Q: What does r2SCAN+rVV10 give for Sc5Sb4Te in I4/m?
A: The Im ε_inter at ħω = 3 eV is 13 and the Im ε_inter at ħω = 5 eV is 7.1.

Q: What does r²SCAN give for tetragonal Mg3Ni4Ga in I4/mmm, No. 139?
A: The Im ε_inter at ħω = 3 eV is 9.7 and the Im ε_inter at ħω = 5 eV is 6.1.

Task: estimate the r²SCAN result for tetragonal Y3Ir2Ga in P4/mmm, No. 123.
Answer: Im ε_inter at ħω = 0.5 eV 52, Im ε_inter at ħω = 0.75 eV 43, Im ε_inter at ħω = 1 eV 35, Im ε_inter at ħω = 1.25 eV 35, Im ε_inter at ħω = 1.5 eV 23 and Im ε_inter at ħω = 2 eV 12

Task: estimate the r²SCAN result for orthorhombic Sr2CaCu4O8 in Cmmm, No. 65.
Answer: Im ε_inter at ħω = 0.5 eV 7.1, Im ε_inter at ħω = 0.75 eV 2.0, Im ε_inter at ħω = 1 eV 4.2, Im ε_inter at ħω = 1.25 eV 6.3, Im ε_inter at ħω = 1.5 eV 6.7 and Im ε_inter at ħω = 2 eV 4.8

Task: estimate the r²SCAN result for tetragonal La2Ag4Zn3Al in P-4m2, No. 115.
Answer: Im ε_inter at ħω = 3 eV 4.4 and Im ε_inter at ħω = 5 eV 6.5

Task: estimate the r²SCAN result for Ta5RuRh4 in P4/mmm.
Answer: Im ε_inter at ħω = 3 eV 21 and Im ε_inter at ħω = 5 eV 13

Task: estimate the r²SCAN result for orthorhombic Ba2AuIn2 in Amm2, No. 38.
Answer: Im ε_inter at ħω = 0.5 eV 52, Im ε_inter at ħω = 0.75 eV 50, Im ε_inter at ħω = 1 eV 34, Im ε_inter at ħω = 1.25 eV 18, Im ε_inter at ħω = 1.5 eV 13 and Im ε_inter at ħω = 2 eV 11

Task: estimate the r2SCAN+rVV10 result for monoclinic Ba3Pt2Sb4 in C2/m, No. 12.
Answer: Im ε_inter at ħω = 0.5 eV 33, Im ε_inter at ħω = 0.75 eV 33, Im ε_inter at ħω = 1 eV 22, Im ε_inter at ħω = 1.25 eV 17, Im ε_inter at ħω = 1.5 eV 15 and Im ε_inter at ħω = 2 eV 12

Task: estimate the r²SCAN result for monoclinic La4Ag2Au3 in C2/m, No. 12.
Answer: Im ε_inter at ħω = 3 eV 6.7 and Im ε_inter at ħω = 5 eV 6.6

Q: What does r²SCAN give for tetragonal Ru5Rh4 in I4/mmm, No. 139?
A: The Im ε_inter at ħω = 0.5 eV is 287, the Im ε_inter at ħω = 0.75 eV is 129, the Im ε_inter at ħω = 1 eV is 81, the Im ε_inter at ħω = 1.25 eV is 65, the Im ε_inter at ħω = 1.5 eV is 56 and the Im ε_inter at ħω = 2 eV is 40.

Task: estimate the r²SCAN result for Ti3InC in Cmcm.
Answer: Im ε_inter at ħω = 0.5 eV 43, Im ε_inter at ħω = 0.75 eV 20, Im ε_inter at ħω = 1 eV 16, Im ε_inter at ħω = 1.25 eV 23, Im ε_inter at ħω = 1.5 eV 20 and Im ε_inter at ħω = 2 eV 19

Task: estimate the r²SCAN result for monoclinic Y2Ni5B4 in C2/m, No. 12.
Answer: Im ε_inter at ħω = 0.5 eV 57, Im ε_inter at ħω = 0.75 eV 40, Im ε_inter at ħω = 1 eV 31, Im ε_inter at ħω = 1.25 eV 29, Im ε_inter at ħω = 1.5 eV 25 and Im ε_inter at ħω = 2 eV 14

Q: What does r²SCAN give for hexagonal NbV6Sn6 in P6/mmm, No. 191?
A: The Im ε_inter at ħω = 3 eV is 14 and the Im ε_inter at ħω = 5 eV is 15.

Q: What does r²SCAN give for cubic BaZn4Sn12 in Im-3, No. 204?
A: The Im ε_inter at ħω = 0.5 eV is 145, the Im ε_inter at ħω = 0.75 eV is 128, the Im ε_inter at ħω = 1 eV is 71, the Im ε_inter at ħω = 1.25 eV is 42, the Im ε_inter at ħω = 1.5 eV is 32 and the Im ε_inter at ħω = 2 eV is 26.

Q: What does r²SCAN give for hexagonal SrRhGa3 in P63/mmc, No. 194?
A: The Im ε_inter at ħω = 0.5 eV is 54, the Im ε_inter at ħω = 0.75 eV is 41, the Im ε_inter at ħω = 1 eV is 26, the Im ε_inter at ħω = 1.25 eV is 20, the Im ε_inter at ħω = 1.5 eV is 18 and the Im ε_inter at ħω = 2 eV is 14.

Q: What does r2SCAN+rVV10 give for hexagonal SnAsSe3 in P63mc, No. 186?
A: The Im ε_inter at ħω = 3 eV is 27 and the Im ε_inter at ħω = 5 eV is 6.1.

Q: What does r²SCAN give for tetragonal InGa2 in I4/mmm, No. 139?
A: The Im ε_inter at ħω = 3 eV is 4.5 and the Im ε_inter at ħω = 5 eV is 0.99.

Q: What does r²SCAN give for tetragonal Ti4GaSi7 in I-4m2, No. 119?
A: The Im ε_inter at ħω = 3 eV is 21 and the Im ε_inter at ħω = 5 eV is 15.

Q: What does r²SCAN give for hexagonal Hf4ZnC3 in P63/mmc, No. 194?
A: The Im ε_inter at ħω = 3 eV is 12 and the Im ε_inter at ħω = 5 eV is 8.0.

Q: What does r²SCAN give for tetragonal Ni2CoSb in P4/mmm, No. 123?
A: The Im ε_inter at ħω = 3 eV is 11 and the Im ε_inter at ħω = 5 eV is 9.0.

Task: estimate the r²SCAN result for orthorhombic Sr2Au3P in Fmmm, No. 69.
Answer: Im ε_inter at ħω = 0.5 eV 15, Im ε_inter at ħω = 0.75 eV 17, Im ε_inter at ħω = 1 eV 21, Im ε_inter at ħω = 1.25 eV 23, Im ε_inter at ħω = 1.5 eV 17 and Im ε_inter at ħω = 2 eV 14

Q: What does r2SCAN+rVV10 give for RhBi4 in P4/nbm?
A: The Im ε_inter at ħω = 3 eV is 23 and the Im ε_inter at ħω = 5 eV is 7.0.

Task: estimate the r²SCAN result for rhombohedral Y2AsO in R-3m, No. 166.
Answer: Im ε_inter at ħω = 3 eV 5.9 and Im ε_inter at ħω = 5 eV 5.7

Task: estimate the r²SCAN result for tetragonal Cu2ZnAl in P4/mmm, No. 123.
Answer: Im ε_inter at ħω = 0.5 eV 28, Im ε_inter at ħω = 0.75 eV 15, Im ε_inter at ħω = 1 eV 3.9, Im ε_inter at ħω = 1.25 eV 1.8, Im ε_inter at ħω = 1.5 eV 2.8 and Im ε_inter at ħω = 2 eV 27